| crystal | space group | case | functional | remark | result |
|---|---|---|---|---|---|
| amorphous form of InGaZnO4 | - | Zn atom (neighbours O at 1.97, 1.99, 2.01, 2.09 and 2.30 Å; nearest metal Ga at 2.95 Å; 2.18 Å from the defect) at interstitial H (charge +1; as a hydroxyl; nearest metals Zn at 2.2 Å, Zn at 2.4 Å, Zn at 2.7 Å, In at 2.7 Å and In at 2.9 Å) | r²SCAN | not checked against measurements; a learned potential made the glass; without the cell's charged background, about 0.2 eV higher per unit of positive charge; with the core hole its sign may differ | initial-state Zn 1s core-level shift (CLS) from the mean Zn binding energy in the defect-free film 0.04 eV; Zn 1s BE shift (initial state only, same atom, defective minus pristine) 0.61 eV |
| gas-phase ion-pair formation e⁻ + TiCl4(PMe3) → TiCl4⁻ + PMe3⁺ + e⁻ | - | - | r²SCAN-D4//ωB97X-D3(BJ) | not checked against measurements | thermochemical threshold E_th(0 K) 5.90 eV |
| gas-phase reaction Ir(hfac)(C2H4)2 + H2 → IrH(C2H4)2 + Hhfac | - | hfac: hexafluoroacetylacetonato | transition-state theory on ωB97M(2)//PBE0-D3(BJ) | not checked against measurements; the saddle lies below the separated products; oxidative addition wasn't searched | log10 of the effective first-order rate constant in s⁻¹ for 100 Pa of coreactant at 200 °C -8.0; log10 of the effective first-order rate constant in s⁻¹ for 100 Pa of coreactant at 300 °C -5.8; log10 of the effective first-order rate constant in s⁻¹ for 100 Pa of coreactant at 400 °C -4.3 |
| bare C54-TiSi2(001) | - | reaction Hf(OiPr)4 → C12H27HfO4* + H* (by C-H scission; Hf(OiPr)4 = tetraisopropoxohafnium), 1.57 nm² cell | optB88-vdW//r²SCAN+rVV10 | not checked against measurements; the slab has a lower form | adsorbed-product state energy with respect to the isolated reactants -3.20 eV |
| the reaction cyclo[CH(SiCl3)CHCHCHCH]* → (Cp)* + SiCl3* on Si-terminated MnP-type RhSi(011) (axes b < a < c) | - | - | harmonic transition-state theory on r²SCAN+rVV10//rev-vdW-DF2 | the same calculation in rev-vdW-DF2 missed its lab check on barriers | base-10 logarithm of the forward reaction rate constant in s⁻¹ at 200 °C -5.8; base-10 logarithm of the forward reaction rate constant in s⁻¹ at 300 °C -2.2; base-10 logarithm of the forward reaction rate constant in s⁻¹ at 400 °C 0.3; lg(k_rev/s⁻¹) at 300 °C, site-normalised, unit coverages -6.4; base-10 logarithm of the reactive sticking coefficient at 300 °C -4.9 |
| a free-standing (111) film of 5 cation layers cut from polar orthorhombic (Pca21) Hf0.5Zr0.5O2 | - | polar axis c, Hf and Zr in alternate planes, with 1 × (O replaced by N on the positive face and H⁺ added on the negative face) per 45 Å² cell | r²SCAN+rVV10 | not checked against measurements | tensile (+) or compressive (−) surface stress along the cell's 7.14 Å axis 3.84 N/m; surface stress perpendicular to the 7.14 Å cell edge (tensile positive) 3.29 N/m; absolute shear surface stress along the 7.14 Å lattice vector 0.25 N/m |
| bare Mo(110) versus amorphous SiO2 with 4.1 Si-CH3 per nm² | - | initial uptake of MoCl5 after the inhibitor (dimethylamino)trimethylsilane (100 Pa; a full layer wherever it stays), precursor pressure of 10 Pa | transition-state theory on r²SCAN+rVV10 (no better than guessing on published processes) | this method missed its lab check on sticking probabilities; first steps on ideal surfaces, not a film's selectivity; one patch of a glass that a learned potential made; the limits are for a further step that takes 1 s or no time; the slab may have a lower form; this approach missed its lab check on selectivity; uptake on Mo(110) may be too high | lower limit of log10 of the uptake rate on Mo(110) over that on methylated SiO2 (250 °C) 18.3; lower limit of log10 of the uptake rate on Mo(110) over that on methylated SiO2 (400 °C) 15.4; lower limit of log10 of the uptake rate on Mo(110) over that on methylated SiO2 (550 °C) 13.5; upper limit of log10 of the uptake rate on Mo(110) over that on methylated SiO2 (250 °C) 21.9; upper limit of log10 of the uptake rate on Mo(110) over that on methylated SiO2 (400 °C) 18.2; upper limit of log10 of the uptake rate on Mo(110) over that on methylated SiO2 (550 °C) 15.8 |
| gas-phase reaction ZnCl2(thf) → ZnCl2 + THF | - | thf: tetrahydrofuran | r²SCAN-D4//PBE0-D3(BJ) | not checked against measurements | BDE_298 74.5 kJ/mol |
| freestanding HfO2 membrane with (-111) faces and 5 cation layers, derived from the monoclinic P21/c polymorph | - | H2O uptake: 3 per 44 Å² per face | one-shot HSE06 on r²SCAN+rVV10 orbitals and geometries | the same calculation in r2SCAN+rVV10 missed its lab check | surface energy per unit area (mean of both faces, relative to the crystal and free H2O at 0 K) -0.07 J m-2; adsorption energy per H2O relative to the bare film (negative if favorable) -1.084 eV |
| cubic W | Im-3m | uniaxial strain ⊥ (110), zero transverse strain | GGA-PBEsol | - | true stress in tension at 1.2% strain 6.14 GPa; true stress in tension at 3% strain 14.5 GPa; true stress in tension at 6% strain 26.4 GPa; true stress in tension at 9% strain 35.7 GPa; true stress in tension at 12% strain 42.5 GPa; true stress in tension at 15% strain 47.1 GPa |
| tetragonal MoSi2 | I4/mmm | C11b structure, under hydrostatic tensile stress | r²SCAN | - | negative pressure −P at an average linear strain of 12% 32.7 GPa; negative pressure −P at an average linear strain of 14% 32.0 GPa |
| clean (10-10) surface of wurtzite ZnO | - | C atom (in C3H8N; bonded to 2 H, N and C) of the adsorbed product of the step Hf(NEtMe)4 → Hf(NEtMe)3* + NEtMe*, areal coverage of 0.75 per square nanometer | PBEsol ΔSCF on r²SCAN+rVV10 geometries | not checked against measurements; the product may have lower forms | E_B(C 1s) − E_B(C 1s of C bonded to 2 H, N and C in gas-phase Hf(NEtMe)4) -0.67 eV |
| wurtzite AlN with Dy on 4.17% of the cation sites | - | stress-free, one quasi-random Al46Dy2N48 cell, single domain | LDA | the same calculation in r2SCAN+rVV10 missed its lab check | piezoelectric modulus d33 6.9 pm/V; piezoelectric modulus d31 -2.9 pm/V; piezoelectric modulus d15 -3.6 pm/V; effective piezoelectric coefficient d33,f of a clamped film along c 4.96 pm/V |
| cubic NiSi2 | Fm-3m | isolated [100] nanowire with a diameter of 0.61 nm, made, 12 atoms per unit cell, composition Ni4Si8, T = 300 K, transport along the wire axis | r²SCAN | not checked against measurements; partly reconstructed from the ideal cut; magnetic here, unlike the bulk, perhaps spuriously; another spin state competes | ballistic conductance G_b with E_F shifted by -0.2 eV 2.77 G₀; ballistic conductance G_b with E_F shifted by -0.1 eV 2.27 G₀; ballistic conductance G_b with E_F shifted by +0.1 eV 2.90 G₀; ballistic conductance G_b with E_F shifted by +0.2 eV 2.97 G₀ |
| zinc-blende AlP | F-43m | vacancy on P's site, charge +1, no free-carrier scattering | r²SCAN + T-matrix and Boltzmann transport | this method missed its lab check on dopants that give free carriers; the defect's scattering is probably a little low; a lower structure may have been missed; this charge state may not be the stable one; rough, as an atom is too loosely held to be harmonic | critical defect density n_c for a 10% loss of lattice thermal conductivity (LTC) at 300 K 1.8e+18 cm^-3; critical defect density n_c for a 50% loss of lattice thermal conductivity (LTC) at 300 K 3.7e+19 cm^-3 |
| the gas-phase dissociative electron attachment e⁻ + HfBr → Hf + Br⁻ | - | - | B2GP-PLYP-D3(BJ)//ωB97X-D3(BJ) | not checked against measurements; spin-contaminated; an atom's spin-orbit lowering may be too small | thermochemical threshold E_th(0 K) 1.17 eV |
| gas-phase dissociative ionization e⁻ + Zn(iBu) → Zn + iBu⁺ (rearranged) + 2 e⁻ | - | - | PBE0-D3(BJ)//ωB97X-D3(BJ) | not checked against measurements | thermochemical threshold E_th(0 K) 7.00 eV |
| α-Al2O3 | - | Sn substituting for Al (SnAl), global-minimum configuration found for each charge state | HSE06 | not checked against measurements | minimum principal component of the elastic dipole tensor, charge state -1, Fermi level at the valence band maximum (positive for expansion) 13.0 eV; intermediate principal value of the force dipole tensor (elastic dipole, positive for dilation of the crystal) in the -1 charge state, E_F at the valence band top 35.1 eV; largest eigenvalue of the defect force-dipole tensor at charge -1, with the Fermi level at the valence band edge (positive when the defect expands the lattice) 35.1 eV |
| CH3CHCH2 on Si-terminated Mo3Si(110) | - | - | rev-vdW-DF2 | - | closest C(ads)–Si(surf) contact 2.07 Å; closest C(ads)–Mo(surf) contact 2.21 Å; intra-adsorbate C–H bond length 1.10 Å; length of the longest C-C bond within the adsorbed species 1.51 Å |
| amorphous In-Zn-O with In:Zn = 2:1 | - | 48 In atoms, quenched structure 1, no defects | HSE06 on r²SCAN geometries | such values missed their lab check, which had only other elements; a learned potential made the glass | mean abs(C_Q) of In-115 over all sites 234 MHz; average absolute nuclear quadrupole coupling constant (C_Q) of ¹¹⁵In for the 3 sites with 4-fold oxygen coordination 292 MHz; average absolute nuclear quadrupole coupling constant (C_Q) of ¹¹⁵In for the 19 sites with 5-fold oxygen coordination 260 MHz; average absolute nuclear quadrupole coupling constant (C_Q) of ¹¹⁵In for the 26 sites with 6-fold oxygen coordination 208 MHz |
| O vacancy with Mg in place of Hf beside it near the interface of amorphous HfO2 on amorphous In2O3 | - | distance from interface 1 into the amorphous HfO2: 0.0 Å | TASK | one site in one model; shallow levels aren't counted | equilibrium trap charge state with E_F at E_v of a-In2O3 2 e; q at E_F = E_CBM of amorphous In2O3 0.00 e |
| Hf0.5Zr0.5O2 in the antipolar Pbca structure with a cation-site C doping level of 6.25% | - | zero stress, one Hf15Zr15C2O64 special quasirandom structure (SQS) | r²SCAN+rVV10 | - | effective coordination of O atoms 3.1; mean bond length of oxygen atoms 2.051 Å |
| bixbyite In2O3 | Ia-3 | interstitial As, charge +3, no free-carrier scattering, 1e20 defects/cm³ | HSE06 (partly with r²SCAN force constants) + T-matrix and Boltzmann transport | the same calculation in r2SCAN missed its lab check on dopants that give free carriers; the defect's scattering is probably a little low; rough, as an atom is too loosely held to be harmonic | average rate of phonon scattering by defects at 0.5 THz from bond-stiffness changes alone 820 ns⁻¹; average rate of phonon scattering by defects at 1 THz from bond-stiffness changes alone 54 ns⁻¹; average rate of phonon scattering by defects at 1.5 THz from bond-stiffness changes alone 72 ns⁻¹; average rate of phonon scattering by defects at 2 THz from bond-stiffness changes alone 150 ns⁻¹; average rate of phonon scattering by defects at 3 THz from bond-stiffness changes alone 150 ns⁻¹; average rate of phonon scattering by defects at 4 THz from bond-stiffness changes alone 140 ns⁻¹ |
| Ga-site-doped InGaZnO4 (R3m, Al/(Al + Ga) = 4 at.%, N_Al = 4.9×10²⁰ cm⁻³) | - | crystalline, Ga and Zn in distinct layers, ordered neutral dopants, lattice constants fixed at pristine r2SCAN values, SOC neglected | TASK on r²SCAN geometries | not checked against measurements | ratio of free-carrier concentration in the host bands to dopant concentration 0.00 |
| I41/amd TiO2 (anatase) as a freestanding (100) slab 8 cation layers thick | - | 2×1 surface unit cell, area 72 Å², NH3 adsorbed on both sides, 2 on each | r²SCAN+rVV10 | the same calculation in HSE06 missed its lab check; sensitive to the arrangement of H; the k-mesh can miss a band edge | bulk-referenced ionization potential (average of the two surfaces) 6.16 eV |
| amorphous Ta2O5 | - | one H2 molecule, at one cell's bottleneck, in a ring of 5 Ta and 5 O atoms, centred 1.48 Å from the nearest atom of the undisturbed glass, closest contact H to O 2.12 Å, at the transition state | r²SCAN+rVV10 | a learned potential made the glass | Bader charge q_mol of the molecule -0.01 e; guest molecule bond length 0.735 Å; Δr_max of the host atoms 0.87 Å; glass-network distortion energy ΔE_dist 0.45 eV |
| bilayer of a-Al2O3 on top of a-In3GaZn2O8 | - | O atom (bonded to 1 Zn at 1.93 Å and 2 In at 2.02 to 2.10 Å; 6.3 Å into the amorphous In3GaZn2O8 from the interface) in a stack | HSE06 | one small model of the interface | q_O (IAO, ground state) -0.98 e |
| bare Ru(0001) | - | reaction Hf(NMe2)4 → Hf(NMe2)3* + NMe2* (Hf(NMe2)4 = tetrakis(dimethylamido)hafnium) at a full inhibitor layer of hexanethiol (bound by HexSH → C6H13S* + ½ H2; 5.7 per nm²), less one molecule per cell,, 1.57 nm² cell | optB88-vdW//r²SCAN+rVV10 | not checked against measurements; a structure isn't fully relaxed; from a constrained structure, not a true saddle | TS energy relative to separated reactants 5.66 eV; reaction barrier from the adsorbed state 6.63 eV; change in transition-state energy due to the inhibitor (inhibited − uninhibited, most favorable site on each) 8.22 eV |
| the aqueous cleavage of the Si-O bond of Si(CH3)(OH)2-OSiH3 (a cluster model of a low-k organosilicate) by F⁻ | - | 3 further explicit waters, etchant at 1 mol/L, associative path | ωB97M-V/SMD//B3LYP-D4 | this method missed its lab check | electronic energy change on forming the reactant complex from the isolated reactants -57.8 kJ/mol; E_el(TS1, Si-F formation) − E_el(separated reactants) -8.6 kJ/mol; ΔE_elec of the intermediate (adduct) vs. separated reactants -40.0 kJ/mol; electronic energy of the second saddle point (Si-O breaking) relative to the separated-reactant asymptote -15.4 kJ/mol; electronic energy of the product complex relative to the isolated reactants -40.0 kJ/mol |
| amorphous In-Ga-Zn-O (In:Ga:Zn = 2:2:1) | - | O atom (neighbours Ga at 1.87 Å (which has 4 O), Ga at 1.87 Å (5 O), Ga at 1.90 Å (5 O)), quenched, defect-free, sample ID 2, 1 eV broadening applied, energy calibrant: measured ZnO peak | r²SCAN with a full core hole | not checked against measurements; a learned potential made the glass | O K-edge absorption cross section at the 1st of 2 peaks 1.45 Mb; σ_peak (O K-edge, 2nd of 2 peaks) 1.29 Mb |
| one Hf atom on free-standing monolayer h-BN with a four-atom hole (one N and its three neighbours) whose 6 rim atoms each carry one H | - | - | r²SCAN+rVV10 | not checked against measurements; a trap on the path costs more to leave | ΔE‡ for passage through the sheet, relative to the landing site 1.09 eV |
| the reaction Al(hfac)(CH3)2* → Al(hfac)(CH3)* + CH3* on Cu(111) | - | hfac: hexafluoroacetylacetonate | optB88-vdW//rev-vdW-DF2 | this method puts whole depositions too far uphill | reaction energy relative to isolated adsorbed species, without coadsorbate interactions -0.02 eV |